## Hf2Se (space group No. 194)
r²SCAN results
heat of formation: -0.93 eV atom⁻¹

## Mg3WO6 (space group R-3)
r2SCAN+U results
heat of formation: -2.75 eV atom⁻¹

## ScMg3Au2 (space group Pmc21)
r²SCAN results
heat of formation: -0.58 eV atom⁻¹

## Pr4HgSe3 (space group No. 139)
r2SCAN+rVV10 results
heat of formation: -1.77 eV atom⁻¹

## Ca2Bi2O5 (space group No. 2)
HSE06 results
heat of formation: -1.98 eV atom⁻¹

## MAX-phase Hf2SnN
r²SCAN results
heat of formation: -1.09 eV atom⁻¹

## NaScS2 (space group No. 194), spin polarisation off
r²SCAN results
heat of formation: -2.00 eV atom⁻¹

## Zr5As2Te4 (space group C2/m)
r2SCAN+rVV10 results
heat of formation: -1.19 eV atom⁻¹